First-principles data

Ag3PtRh3O8 [C2/m] by r2SCAN => Eg (r2SCAN, no SOC) 0.82 eV
C36H34N2NiO6 [P-1] by r2SCAN+rVV10 => stiffness matrix element C45 5.9 GPa, stiffness matrix element C46 -2.1 GPa, stiffness matrix element C56 -1.4 GPa
Sr4Pd2Ag3 [C2/m] by r2SCAN => Sr-4d N(EF) per eV per Sr atom 0.59, Pd-4d N(EF) per eV per Pd atom 0.12, Ag-4d N(EF) per eV per Ag atom 0.043
Ti4MoSe4 [I4/m] by r2SCAN => intensity reflection coefficient at 450 nm 43 %, intensity reflection coefficient at 550 nm 52 %, intensity reflection coefficient at 633 nm 52 %, intensity reflection coefficient at 650 nm 52 %
Ni2PdSi4 [R-3m] by r2SCAN (remark: metallic, and in good metals electrons carry most of the heat) => K/μ 2.41, longitudinal wave velocity 6.70 km/s, shear wave velocity 3.46 km/s, Debye sound velocity vD 3.88 km/s, TD 484 K, theoretical minimum κL 1.3 W/mK
CaAu8Sn3 [R3m] by r2SCAN => width of the energy range where the principal components of Re ε differ in sign 0.00 eV, absorptive part ε2 of the interband dielectric function averaged from 800 to 2500 nm 56
Y2MnIr3Si4 [P-4m2] by r2SCAN => volume dependence of the magnetic moment, ∂ln m/∂ln V 1.10, B 161 GPa
KLiMoO4 [Cc] by HSE06 => calculated Eg^dir 6.14 eV, calculated band gap including spin-orbit coupling 6.13 eV